LAK predicts that hafnon (HfSiO$_{4}$) (remark: doubtful) has an average electron effective mass of 3.48 mₑ.

GFN1-xTB (tight binding) gives orthorhombic C3 Si1 (space group Imm2, no. 44) (uniaxial strain ε = +1% along [100]) an average electron effective mass of 0.74 mₑ.